At the PBEsol level, Hf2Ti2N3 (R3m) shows a DOS within ~0.2 eV of E_F of 0.616 states/eV per atom, a spin polarization near E_F of 0.66 % and a largest single-site spin moment (m_max) of 0.117 μB.

According to PBEsol, ZrTi3Si8 (Amm2) (+1.5% strain applied along the [100] axis) (remark: doubtful: the average over energy may be far from the value at the Fermi level itself, and can even change the other way) has a DOS within ~0.4 eV of E_F of 0.284 states/eV per atom.

At the optB88-vdW level, GeZrN2 (R-3m) shows a Hill shear modulus of 96.17 GPa, a polycrystalline Young's modulus (Hill) of 238.8 GPa, a C11 of 307.2 GPa, a C12 of 80.07 GPa and a C13 of 75.53 GPa.

At the r2SCAN level, LaAu2Si2 (I4/mmm) shows a lowest zone-centre optic mode frequency (negative when imaginary) of 57.80 cm⁻¹.